Relaxed structures from a DFT study of Zr on Si's site next to interstitial K in SiO2 (P3221)

They can include metastable forms and reference structures, such as a clean host or a free molecule. Learned potentials proposed many of the starting structures, and made any amorphous part.

A periodic cell (KO96Si47Zr, charge +1), relaxed in HSE06:
145
Lattice="-12.4556 4.3147 0 -2.4911 -12.9442 0 7.4733 4.3147 10.9336" pbc="T T T"
Si -6.202 -10.749 0.028
Si -8.616 -6.446 0.021
Si -3.713 -6.334 0.036
Si -1.407 -2.426 0.031
Si -13.371 -6.039 0.106
Si -11.13 -2.116 0.102
O -4.687 -10.583 0.586
O -12.422 2.435 0.578
O -7.218 -6.118 0.743
O -2.263 -6.068 0.669
O -4.726 -1.865 0.711
O -9.727 -1.858 0.84
O -9.873 1.838 0.883
O -7.3 2.454 0.893
O -12.064 -5.785 0.976
O -2.14 -10.892 1.057
O -9.693 -6.923 1.127
O -7.215 -2.59 1.103
O -4.737 -6.803 1.195
O -12.253 -2.493 1.197
O -2.297 -2.855 1.272
O -4.731 2.028 1.254
Si -11.255 2.045 1.665
Si -3.611 -10.803 1.775
Si -1.248 -6.519 1.831
Si -11.028 -6.567 1.948
Si -6.177 -6.572 1.884
Si -8.584 -2.284 1.892
Si -3.696 -2.318 1.872
Si -6.163 2.149 1.988
O 0.756 -3.624 2.403
O -1.466 0.708 2.44
O -11.689 -7.927 2.496
O -6.673 -7.928 2.594
O -1.775 -7.845 2.574
O -4.236 -3.621 2.611
O -9.026 -3.621 2.68
O 1.36 -1.079 2.738
O -6.48 0.756 2.734
O -3.405 -1.059 2.842
O -3.645 -9.636 2.869
O -1.197 -5.322 2.902
O -8.369 -1.078 2.933
O -6.091 -5.434 3.02
O -6.131 3.354 3.068
O -10.726 -5.58 3.173
Si -0.21 -4.237 3.545
Si -2.47 0.055 3.546
Si -10.171 4.279 3.555
Si -2.701 -8.585 3.661
Si -5.151 -4.333 3.707
Si -7.498 0.005 3.738
Si -7.609 -8.537 3.76
Si -9.994 -4.289 3.778
O -1.068 -3.076 4.248
O 1.287 1.035 4.234
O -3.392 1.221 4.166
O -11.103 -3.22 4.26
O -6.069 -3.185 4.348
O -8.51 1.073 4.388
O -3.655 -7.562 4.463
O -8.429 -7.354 4.506
O -1.749 -9.373 4.694
O 0.687 -4.966 4.653
O -1.586 -0.583 4.733
O -9.274 3.554 4.683
O -4.206 -5.006 4.823
O -4.196 3.647 4.842
O -6.648 -0.706 4.915
O -9.116 -4.808 5.05
Si 1.213 -6.319 5.32
Si -1.07 -1.954 5.403
Si -3.683 2.222 5.398
Si 1.206 2.183 5.366
Si -3.726 -6.361 5.543
Si -5.987 -2.059 5.491
Si -8.672 2.271 5.456
Si -8.665 -6.25 5.662
O -9.782 -1.689 5.911
O -4.478 -1.784 5.988
O 0.396 -1.771 6.04
O 2.675 2.357 5.999
O -7.239 2.616 6.119
O -2.267 -6.14 6.178
O -4.826 1.567 6.334
O -2.346 2.485 6.253
O 0.248 -6.793 6.527
O -7.299 -5.96 6.469
O 0.171 1.767 6.526
O 2.8 -2.513 6.647
O -2.033 -2.394 6.617
O -4.771 -6.704 6.726
O -6.829 -2.629 6.736
O -7.306 6.184 6.697
Si -6.137 2.032 7.149
Si -3.503 -2.17 7.215
Si 3.627 1.951 7.226
Si -1.17 -6.589 7.267
Zr -8.662 -2.413 7.288
Si 1.329 -2.28 7.259
Si -1.203 2.071 7.31
Si -6.137 -6.372 7.504
O 0.796 -3.662 7.897
O -3.946 -3.548 7.932
O 3.224 0.544 7.894
O -1.573 -7.976 7.977
O -6.733 0.769 7.954
O -1.617 0.739 8.104
O 3.031 -8.263 8.231
O -5.715 3.189 8.179
O -3.524 -1.021 8.342
O -4.083 5.271 8.325
O -1.059 -5.445 8.395
O 1.355 -1.181 8.441
O 3.44 3.086 8.374
O -1.017 3.265 8.375
O -5.938 -5.126 8.552
O 4.105 -5.491 8.739
Si -0.066 -4.371 9.063
Si 2.307 -0.055 9.088
Si -4.999 4.239 9.144
Si -0.041 4.318 9.102
Si -4.802 -4.118 9.152
Si -2.569 -0.01 9.159
Si -7.497 0.104 9.208
Si 4.427 4.014 9.213
O 1.418 1.102 9.763
O -0.926 5.478 9.783
O -0.953 -3.308 9.874
O 3.919 -3.184 9.872
O -5.56 -2.904 9.948
O -6.179 5.045 9.894
O 1.192 -7.763 10.032
O -3.517 1.016 9.953
O 0.937 -5.137 10.075
O -3.919 -4.922 10.218
K -7.752 -3.981 10.228
O -1.658 -0.802 10.219
O 3.243 -0.683 10.241
O -6.386 -0.395 10.289
O 5.291 3.115 10.255
O -4.074 3.539 10.251
O 0.833 3.6 10.253
Si 1.315 2.216 10.925
Si -1.135 6.594 10.919

A periodic cell (KO96Si47Zr, charge +1), relaxed in DD-r2SCAN (41.7% exact exchange):
145
Lattice="-12.2604 4.2471 0 -2.4521 -12.7414 0 7.3562 4.2471 10.7833" pbc="T T T"
Si -6.103 -10.544 0.026
Si -8.473 -6.3 0.014
Si -1.374 -2.314 0.01
Si -13.147 -5.944 0.119
Si -10.959 -2.047 0.093
O -4.579 -10.413 0.534
O -12.191 2.463 0.514
O -2.187 -6.016 0.559
O -7.054 -6.021 0.684
O -4.616 -1.861 0.654
O -9.539 -1.827 0.783
O -9.689 1.811 0.914
O -7.128 2.364 0.853
O -11.835 -5.671 0.955
O -2.078 -10.742 1.083
O -9.491 -6.802 1.148
O -7.069 -2.566 1.115
O -4.619 -6.701 1.207
O -12.026 -2.466 1.209
O -2.2 -2.782 1.265
O -4.599 1.976 1.287
Si -11.091 2.021 1.629
Si -3.556 -10.662 1.75
Si -1.238 -6.449 1.767
Si -3.624 -2.316 1.829
Si -10.84 -6.477 1.929
Si -6.068 -6.484 1.854
Si -8.447 -2.27 1.86
Si -6.038 2.078 1.979
O 0.66 -3.574 2.311
O -11.52 -7.836 2.416
O -1.495 0.655 2.372
O -6.594 -7.828 2.532
O -1.784 -7.772 2.473
O -4.157 -3.652 2.489
O -8.927 -3.596 2.62
O 1.305 -1.088 2.742
O -6.364 0.694 2.709
O -1.254 -5.27 2.842
O -3.405 -1.094 2.843
O -3.625 -9.529 2.862
O -8.261 -1.092 2.919
O -6.022 -5.374 3.006
O -6.059 3.273 3.052
O -10.583 -5.534 3.186
Si -0.296 -4.162 3.457
Si -2.486 0.047 3.494
Si -10.035 4.225 3.502
Si -2.699 -8.442 3.597
Si -5.078 -4.253 3.626
Si -7.52 -8.393 3.711
Si -9.884 -4.217 3.735
Si -7.412 0.002 3.702
O -1.144 -2.999 4.141
O 1.253 1.082 4.129
O -3.399 1.222 4.075
O -10.99 -3.147 4.175
O -5.943 -3.039 4.184
O -3.628 -7.377 4.341
O -8.41 1.107 4.275
O -8.324 -7.192 4.419
O 0.593 -4.853 4.582
O -1.76 -9.169 4.667
O -1.602 -0.536 4.695
O -9.148 3.556 4.655
O -4.167 -4.861 4.789
O -4.16 3.624 4.81
O -6.612 -0.668 4.925
O -9.007 -4.672 5.026
Si 1.169 -6.18 5.222
Si -1.077 -1.912 5.313
Si -3.625 2.205 5.32
Si 1.195 2.189 5.285
Si -5.884 -2.011 5.404
Si -8.538 2.262 5.375
Si -3.66 -6.22 5.453
Si -8.536 -6.121 5.594
O -9.615 -1.619 5.732
O 0.404 -1.776 5.889
O -4.395 -1.729 5.907
O 2.665 2.356 5.884
O -7.1 2.565 6.012
O -2.194 -6.032 6.05
O -2.256 2.446 6.101
O -4.709 1.547 6.299
O -7.162 -5.841 6.361
O 0.284 -6.659 6.475
O 0.219 1.729 6.461
O -4.659 -6.59 6.648
O -6.693 -2.682 6.605
O 2.771 -2.482 6.565
O -1.984 -2.356 6.552
O -7.179 6.089 6.637
Zr -8.541 -2.445 7.081
Si 1.291 -2.282 7.128
Si -3.452 -2.16 7.129
Si 3.558 1.901 7.123
Si -6.05 1.962 7.065
Si -1.151 -6.498 7.169
Si -1.175 2.003 7.192
Si -6.032 -6.294 7.398
O 0.749 -3.657 7.739
O 3.119 0.49 7.726
O -1.582 -7.888 7.824
O -3.913 -3.544 7.786
O -6.67 0.685 7.801
O -1.628 0.665 7.924
O 2.906 -8.182 8.031
O -4.038 5.113 8.123
O -5.694 3.071 8.15
O -1.08 -5.398 8.327
O 1.27 -1.204 8.314
O -3.494 -1.068 8.294
O 3.33 2.975 8.305
O -1.029 3.155 8.289
O -5.855 -5.101 8.488
O 4.028 -5.51 8.584
Si -0.11 -4.287 8.937
Si 2.224 -0.083 8.932
Si -4.726 -4.078 9.037
Si -2.562 0.001 9.032
Si -4.967 4.178 9.016
Si -0.066 4.23 8.968
Si -7.428 0.037 9.051
Si 4.295 3.966 9.072
O 1.355 1.075 9.599
O -0.946 5.389 9.623
O -0.989 -3.175 9.667
O 3.79 -3.19 9.697
O -3.497 1.077 9.743
O -6.114 5.07 9.684
O 1.125 -7.565 9.824
O -5.454 -2.861 9.817
O 0.87 -4.975 10.006
K -7.685 -3.799 9.986
O -3.824 -4.835 10.099
O -1.659 -0.706 10.144
O 3.165 -0.697 10.069
O -6.328 -0.405 10.149
O 0.811 3.553 10.124
O 5.17 3.158 10.157
O -4.068 3.555 10.174
Si 3.698 -2.019 10.781
Si 1.3 2.171 10.763
Si -1.098 6.48 10.774

A periodic cell (KO96Si47Zr, charge +1), relaxed in r2SCAN:
145
Lattice="-12.2978 4.2601 0 -2.4596 -12.7802 0 7.3787 4.2601 10.8319" pbc="T T T"
Si -6.116 -10.558 0.027
Si -8.495 -6.291 0.015
Si -1.38 -2.299 0.018
Si -13.182 -5.955 0.116
Si -10.993 -2.03 0.08
O -4.569 -10.427 0.517
O -2.168 -6.021 0.54
O -12.211 2.479 0.517
O -4.622 -1.868 0.646
O -7.048 -6.017 0.666
O -9.547 -1.809 0.748
O -7.107 2.367 0.819
O -11.847 -5.667 0.938
O -9.69 1.811 0.961
O -2.062 -10.791 1.107
O -7.079 -2.598 1.141
O -9.491 -6.819 1.178
O -4.608 -6.728 1.23
O -12.037 -2.483 1.226
O -2.194 -2.815 1.283
O -4.575 1.949 1.318
Si -11.12 2.017 1.655
Si -3.562 -10.704 1.762
Si -1.233 -6.48 1.771
Si -3.638 -2.343 1.839
Si -10.873 -6.501 1.936
Si -6.081 -6.512 1.86
Si -8.484 -2.291 1.861
Si -6.043 2.056 1.984
O 0.665 -3.615 2.321
O -11.562 -7.885 2.391
O -1.51 0.631 2.365
O -6.622 -7.883 2.509
O -1.784 -7.832 2.452
O -4.179 -3.703 2.48
O -8.99 -3.642 2.593
O -6.389 0.649 2.692
O 1.284 -1.106 2.793
O -3.65 -9.578 2.901
O -1.275 -5.311 2.881
O -3.437 -1.121 2.88
O -8.324 -1.124 2.957
O -6.063 -5.417 3.051
O -6.091 3.25 3.079
O -10.661 -5.571 3.23
Si -0.311 -4.179 3.484
Si -2.509 0.042 3.513
Si -10.068 4.243 3.52
Si -2.706 -8.467 3.612
Si -5.107 -4.273 3.65
Si -7.551 -8.428 3.717
Si -7.453 -0.009 3.716
Si -9.942 -4.233 3.75
O -1.177 -2.994 4.144
O 1.254 1.114 4.134
O -3.44 1.23 4.082
O -11.052 -3.143 4.187
O -5.981 -3.034 4.187
O -3.647 -7.374 4.332
O -8.458 1.125 4.264
O -8.374 -7.21 4.408
O 0.576 -4.842 4.648
O -1.757 -9.161 4.717
O -1.607 -0.511 4.737
O -9.162 3.6 4.694
O -4.181 -4.847 4.84
O -4.166 3.659 4.846
O -6.641 -0.65 4.968
O -9.04 -4.67 5.051
Si 1.174 -6.189 5.261
Si -1.076 -1.909 5.338
Si -3.62 2.224 5.346
Si 1.221 2.215 5.316
Si -5.899 -2.01 5.43
Si -8.554 2.275 5.394
Si -3.653 -6.228 5.477
Si -8.552 -6.138 5.608
O -9.62 -1.605 5.737
O 0.429 -1.777 5.895
O -4.39 -1.721 5.921
O 2.714 2.388 5.898
O -7.091 2.572 6.015
O -2.163 -6.038 6.057
O -2.214 2.47 6.089
O -7.147 -5.849 6.346
O -4.68 1.56 6.373
O 0.321 -6.691 6.548
O 0.265 1.728 6.519
O 2.804 -2.499 6.607
O -1.967 -2.369 6.602
O -4.634 -6.634 6.694
O -6.692 -2.702 6.653
O -7.167 6.093 6.687
Zr -8.565 -2.466 7.103
Si -6.063 1.955 7.104
Si -1.145 -6.524 7.213
Si 1.303 -2.298 7.158
Si -3.457 -2.175 7.164
Si 3.586 1.902 7.159
Si -1.163 1.998 7.218
Si -6.038 -6.334 7.416
O 3.13 0.472 7.744
O -1.597 -7.934 7.85
O 0.753 -3.693 7.761
O -3.92 -3.588 7.798
O -6.693 0.645 7.806
O -1.637 0.633 7.921
O 2.929 -8.242 8.054
O -4.061 5.085 8.106
O -5.77 3.057 8.236
O -1.103 -5.424 8.396
O 1.259 -1.222 8.365
O -3.525 -1.091 8.357
O 3.332 2.969 8.365
O -1.057 3.14 8.352
O -5.88 -5.145 8.539
O 4.007 -5.538 8.631
Si -0.125 -4.286 8.985
Si 2.22 -0.078 8.971
Si -0.086 4.24 9.014
Si -4.74 -4.098 9.073
Si -7.468 0.034 9.083
Si -2.581 0.01 9.066
Si 4.303 3.987 9.119
Si -5.011 4.2 9.052
O 1.327 1.093 9.619
O -0.989 5.413 9.647
O 3.782 -3.176 9.712
O -1.021 -3.144 9.682
O -3.531 1.122 9.74
O -6.159 5.142 9.685
O 1.11 -7.545 9.824
O -5.473 -2.855 9.835
K -7.706 -3.797 10.018
O 0.857 -4.94 10.097
O 3.171 -0.663 10.138
O -3.829 -4.828 10.167
O -1.672 -0.657 10.219
O -6.362 -0.388 10.205
O -4.106 3.613 10.246
O 0.8 3.588 10.2
O 5.166 3.217 10.262
Si 3.716 -2.01 10.828
Si 1.296 2.18 10.814
Si -1.094 6.503 10.827
